compound	space group	system	functional	remark	result
Sc4C3	I-43d	As(Sc), 1-in-16 replacement	DFT (PBEsol)	-	theoretical widest gap near the Fermi level 0.371 eV; theoretical gap between filled and empty levels 0.371 eV
Au2Ag6Sb	-	(010)-cut slab, about 13 Å thick, orientation given in the ordered crystal's axes, with magnesium in place of the outermost silver	DFT (r2SCAN)	-	density of states within about 0.2 eV of the Fermi level 0.324 states/eV per atom
Pt3Ag	C2/m	neutral Pt(Ag), 36-atom supercell, Ag-rich conditions	MACE-MPA-0 (machine-learned potential)	-	formation energy 0.28 eV
FeNi4Zn3	P4/mmm	-	hybrid DFT (HSE06)	-	density of states within about 0.4 eV of the Fermi level 0.261 states/eV per atom; spin polarisation near the Fermi level -4.54 %; largest spin moment on one atom 3.404 μB
CaHgI2	R-3m	-	PET-OMat-S (machine-learned potential)	-	volume 48.6 Å³ per atom
PtAu3In2(100) surface	C2/m	19.0 Å thick	OFR2	-	work function 4.42 eV
La2Ni2Zn	Immm	-	DFT (r2SCAN)	-	volume 20.3 Å³ per atom
Ga3AlNP3	R3m	neutral V(P) (site 3 of 3), pure-element reservoirs, 32-atom supercell	PET-MAD-S 1.6 (machine-learned potential)	-	formation energy 3.14 eV
TiVSnS6	R3	two-dimensional structure, N = 2 layers	vdW-DF3-opt1	-	density of states within about 0.2 eV of the Fermi level 0.319 states/eV per atom
Ni2AuGa(100) surface	Pmma	8.9 Å thick	DFT (r2SCAN)	-	mean distance to the nearest neighbour 2.445 Å; distance between the film's outermost nuclei 7.975 Å; shortest distance between two atoms 2.349 Å
CdCo2F6	P-31m	(11-20) surface, 10.3 Å film	DFT (r2SCAN)	-	electron affinity 4.29 eV
AuSn4	-	(010)-cut slab, roughly 12 angstroms thick	DFT (PBEsol)	doubtful	density of states within about 0.2 eV of the Fermi level 0.516 states/eV per atom